First-principles data

C18H10Cl2As2 (space group P21/c) by DFT-LDA (remark: doubtful: it includes the strain energy of another functional's geometry) → ΔEf 0.16 eV/atom